{"formula": "Mg2Si5N8", "sg": "Cc", "xc": "r2SCAN", "single-crystal elastic constant C44 [GPa]": 120, "single-crystal elastic constant C55 [GPa]": 111, "single-crystal elastic constant C66 [GPa]": 106, "single-crystal elastic constant C15 [GPa]": -11.2, "single-crystal elastic constant C25 [GPa]": 5.6, "single-crystal elastic constant C35 [GPa]": -17.7}
{"formula": "PtSnSe", "sg": "Pca2₁", "xc": "r2SCAN", "single-crystal elastic constant C44 [GPa]": 51.8, "single-crystal elastic constant C55 [GPa]": 53.2, "single-crystal elastic constant C66 [GPa]": 52.3}